According to PBEsol ΔSCF on r2SCAN+rVV10 geometries, a surface O atom (bonded to Si, and to Zr of the adsorbate; accepting an H bond from O; 0.2 Å below the adsorbate-free surface's top heavy atom) beside reacted ZrCp(NMe2)3 (turned into C11H24N3Zr (with H from the slab, on O)) on amorphous SiO$_2$ with 4.1 OH groups/nm² (coverage 0.69 per nm²) (remark: its lab check passed, but had no case like this; one small patch, and a learned potential made the glass; the surface is metastable, as it has a lower form; other products may be lower) has an O 1s core-level binding energy (CLBE, from the surface's pre-adsorption vacuum level, aligned to one measured peak) of 536.25 eV and a XPS chemical shift of O 1s from the substrate component of -1.91 eV.